crystal, system, method, remark, "transition-state destabilisation relative to the clean surface, both energies referenced to the gas (positive = less stable) [eV]"
reaction Ru(Me-amd)2(CO)2* → Ru(CH3NC(CH3)NCH2)(Me-amd)(CO)2* + H* on Ru(10-15) precovered with 10.6 B per nm², "1.69 nm² cell, Me-amd: N,N'-dimethylacetamidinate", r²SCAN+rVV10//rev-vdW-DF2, "the same calculation in rev-vdW-DF2 missed its lab check on clean surfaces' barriers; the barrier may be far too high, as the path may not begin at the reactant's lowest pose; the surface itself rearranges; the search may have missed a lower arrangement of the layer; it binds differently on the clean surface", 2.61